When the reaction P(CH3)3* → P(CH3)2* + CH3* on Al/Cu-terminated θ-CuAl2(101) is calculated with r2SCAN+rVV10//rev-vdW-DF2 (remark: the same calculation in rev-vdW-DF2 missed its lab check), the forward activation barrier from the adsorbed reactant is 1.90 eV and the TS energy vs. gas-phase reactant is 0.44 eV.
We ran optB88-vdW//rev-vdW-DF2 on the reaction Al(N(CH3)2)(Cp)* → Al(N(CH3)2)* + (Cp)* on Al/Cu-terminated η2-CuAl(001) (axes b < c < a) (remark: the same calculation in rev-vdW-DF2 missed its lab check) and found that its forward activation barrier from the adsorbed reactant is 0.53 eV.
When the reaction CH3C(CH2)CH3* → CH3C(CH)CH3* + H* on Mo/Si-terminated tetragonal MoSi2(110) is calculated with optB88-vdW//rev-vdW-DF2 (remark: the same calculation in rev-vdW-DF2 missed its lab check), the forward activation barrier from the adsorbed reactant is 0.59 eV and the TS energy vs. gas-phase reactant is -0.49 eV.
When the reaction Ir(EtCp)(chd)* → Ir(chd)* + (EtCp)* on Ir(211) (chd: 1,3-cyclohexadiene) is calculated with RPBE//rev-vdW-DF2 (remark: an adsorbate's ring lies on the surface, and has nearly left its metal), the forward activation barrier from the adsorbed reactant is 0.08 eV.
We ran optB88-vdW//rev-vdW-DF2 on the reaction SiCl2SiCl3* → SiCl3* + SiCl2* on Si-terminated HfSi(210) (axes b < c < a) (remark: the same calculation in rev-vdW-DF2 missed its lab check; the saddle is mainly another motion than the bond's breaking; further bonds break past the saddle) and found that its forward activation barrier from the adsorbed reactant is 0.78 eV.
When the reaction MoH2(NH3)Cp2* → MoH2Cp2* + NH3* on Mo/N-terminated β-Mo2N(001) is calculated with optB88-vdW//rev-vdW-DF2 (remark: the same calculation in rev-vdW-DF2 missed its lab check; an adsorbate's ring lies on the surface, and has nearly left its metal; the barrier may be far too high, as the path may not begin at the reactant's lowest pose), the forward activation barrier from the adsorbed reactant is 1.19 eV.
When the reaction ZrCp2Cl* → ZrCp2* + Cl* on Si-terminated ZrSi2(021) (axes c < a < b) is calculated with r2SCAN+rVV10//rev-vdW-DF2 (remark: the same calculation in rev-vdW-DF2 missed its lab check), the forward activation barrier from the adsorbed reactant is 0.76 eV.
We ran rev-vdW-DF2 on the reaction HI* → H* + I* on Mo(110) precovered with 2.3 (Cp) per nm² (1.75 nm² cell) (remark: this method missed its lab check on clean surfaces' barriers; the saddle is mainly another motion than the bond's breaking) and found that its forward activation barrier from the adsorbed reactant is 0.05 eV and its activation barrier for the back reaction starting from separately adsorbed products is 2.59 eV.
We ran rev-vdW-DF2 on the reaction NiCp(NO)* → Ni(cyclo[CCHCHCHCH])(NO)* + H* on Al-terminated NiAl(100) (remark: this method missed its lab check; an adsorbate's ring lies on the surface, and has nearly left its metal; it probably has a faster way to split) and found that its forward activation barrier from the adsorbed reactant is 1.23 eV.
We ran optB88-vdW//rev-vdW-DF2 on the reaction Ti(N(CH3)2)2Cl2* → Ti(N(CH3)2)2Cl* + Cl* on Al-terminated γ-TiAl(110) precovered with 7.3 CH3 per nm² (1.37 nm² cell) (remark: the same calculation in rev-vdW-DF2 missed its lab check on clean surfaces' barriers; the surface itself rearranges; the layer rearranges into a lower form than its reference; an adsorbed state may be short-lived; the barrier may be far too high, as the path may not begin at the reactant's lowest pose; counts from the reactant's rearranged layer) and found that its forward activation barrier from the adsorbed reactant is 0.81 eV.
When the reaction (CH3)3CNH2* → CH3C(CH2)(CH3)NH2* + H* on Pt(111) is calculated with r2SCAN+rVV10//rev-vdW-DF2 (remark: the same calculation in rev-vdW-DF2 missed its lab check), the forward activation barrier from the adsorbed reactant is 0.76 eV and the TS energy vs. gas-phase reactant is -1.07 eV.
When the reaction AlCpI2* → AlCpI* + I* on Al-terminated Ni2Al3(10-11) is calculated with r2SCAN+rVV10//rev-vdW-DF2 (remark: the same calculation in rev-vdW-DF2 missed its lab check; an adsorbate's ring lies on the surface, and has nearly left its metal), the forward activation barrier from the adsorbed reactant is 0.18 eV.
When the reaction Al(C2H5)2(acac)* → Al(C2H5)2* + acac* on Al/Ru-terminated RuAl(110) (acac: acetylacetonate) is calculated with rev-vdW-DF2 (remark: this method missed its lab check), the forward activation barrier from the adsorbed reactant is 0.68 eV and the TS energy vs. gas-phase reactant is -1.86 eV.
We ran optB88-vdW//rev-vdW-DF2 on the decomposition of NH3* into NH2* and H* over Rh(111) with MeCp preadsorbed at 1.9 × 10¹⁴ cm⁻² (slab cell with a surface area of 1.57 nm²) (remark: the same calculation in rev-vdW-DF2 missed its lab check on clean surfaces' barriers) and found that its forward activation barrier from the adsorbed reactant is 1.32 eV, its activation barrier for the back reaction starting from separately adsorbed products is 1.19 eV and its TS energy vs. gas-phase reactant is 0.43 eV.
We ran optB88-vdW//rev-vdW-DF2 on the reaction Rh(CO)2* → Rh(CO)* + CO* on Al/Rh-terminated RhAl(110) precovered with 11.9 Al per nm² (1.01 nm² cell) (remark: the same calculation in rev-vdW-DF2 missed its lab check on clean surfaces' barriers; the barrier may be too high, as the path starts above the reactants' lowest state) and found that its forward activation barrier from the adsorbed reactant is 0.72 eV and its transition-state energy relative to that on the clean surface, both referenced to the gas phase is -0.24 eV.
We ran r2SCAN+rVV10//rev-vdW-DF2 on dissociation of adsorbed SiH2Cl2 into SiHCl2* and H* on Si-terminated CoSi2(111) bearing 1.8 PF3 per nm² (slab cell with a surface area of 1.12 nm²) (remark: the same calculation in rev-vdW-DF2 missed its lab check on clean surfaces' barriers) and found that its forward activation barrier from the adsorbed reactant is 0.50 eV, its activation barrier for the back reaction starting from separately adsorbed products is 1.69 eV and its TS energy vs. gas-phase reactant is 0.07 eV.
We ran r2SCAN+rVV10//rev-vdW-DF2 on the reaction AlH(CH3)2* → AlH(CH3)* + CH3* on Al/Ir-terminated IrAl(110) precovered with 2.9 CH2CHCH2 per nm² (slab cell with a surface area of 1.02 nm²) (remark: the same calculation in rev-vdW-DF2 missed its lab check on clean surfaces' barriers; the barrier may be far too high, as the path may not begin at the reactant's lowest pose) and found that its forward activation barrier from the adsorbed reactant is 1.35 eV, its TS energy vs. gas-phase reactant is -1.95 eV and its transition-state energy relative to that on the clean surface, both referenced to the gas phase is 0.99 eV.
We ran rev-vdW-DF2 on the reaction Zr(CH3)2(Cp)* → Zr(CH3)(Cp)* + CH3* on Al-terminated D023-ZrAl3(110) (remark: this method missed its lab check) and found that its forward activation barrier from the adsorbed reactant is 0.28 eV.
We ran optB88-vdW//rev-vdW-DF2 on the reaction SiCl4* → SiCl3* + Cl* on Si-terminated tetragonal WSi2(112) precovered with 4.0 N(CH3)2 per nm² (1.24 nm² cell) (remark: the same calculation in rev-vdW-DF2 missed its lab check on clean surfaces' barriers; the barrier may be too low, as DFT didn't follow the whole path) and found that its forward activation barrier from the adsorbed reactant is 0.80 eV and its TS energy vs. gas-phase reactant is 0.28 eV.
We ran optB88-vdW//rev-vdW-DF2 on SiH3CH3* → SiH2CH3* + H* on Si-terminated C54-TiSi2(111) with preadsorbed CH3CH(CH3)O at 4.4 nm⁻² (slab cell with a surface area of 1.36 nm²) (remark: the same calculation in rev-vdW-DF2 missed its lab check on clean surfaces' barriers; the surface itself rearranges; the layer rearranges into a lower form than its reference; an adsorbed state may be short-lived; the layer has a lower arrangement that the search missed; the saddle has no imaginary mode on a rigid slab; counts from the reactant's rearranged layer; the top may be too high, as its layer is in a higher form than the reactant's; the search may have missed a lower arrangement of the layer; a reactant or product has no intact minimum) and found that its forward activation barrier from the adsorbed reactant is 1.22 eV.
We ran optB88-vdW//rev-vdW-DF2 on acac release from adsorbed SiI3OC(CH3)(CHC(CH3)(O)) to give adsorbed acac and adsorbed SiI3 on Ni/Si-terminated NiSi(010) (axes b < a < c) (acac: acetylacetonate) (remark: the same calculation in rev-vdW-DF2 missed its lab check; a lower, chelated state may have been missed; it probably has a faster way to split; only an estimate, as no saddle converged) and found that its forward activation barrier from the adsorbed reactant is 0.10 eV.
We ran optB88-vdW//rev-vdW-DF2 on Ta(NH)Cl4* decomposition to TaCl4* and NH* over the N-terminated (10-11) facet of epsilon-TaN (remark: the same calculation in rev-vdW-DF2 missed its lab check; a bond is so stretched that an adsorbate may be little more than its pieces; the saddle has no imaginary mode on a rigid slab; the barrier may be too low, as DFT didn't follow the whole path) and found that its forward activation barrier from the adsorbed reactant is 0.85 eV.
When the surface dissociation step CH2N* + * → HCN* + H* on Si/Ti-terminated Ti5Si3(0001) is calculated with optB88-vdW//rev-vdW-DF2 (remark: the same calculation in rev-vdW-DF2 missed its lab check; the program warned about an electronic state), the forward activation barrier from the adsorbed reactant is 0.49 eV.
When the reaction Ru(dmpd)2* → Ru(CH3C(CH)CHC(CH2)CH3)(dmpd)* + H* on Ru(0001) precovered with 5.0 H per nm² (1.59 nm² cell, dmpd: 2,4-dimethylpentadienyl) is calculated with r2SCAN+rVV10//rev-vdW-DF2 (remark: the same calculation in rev-vdW-DF2 missed its lab check on clean surfaces' barriers; the search may have missed a lower arrangement of the layer), the forward activation barrier from the adsorbed reactant is 0.25 eV and the transition-state energy relative to that on the clean surface, both referenced to the gas phase is 0.15 eV.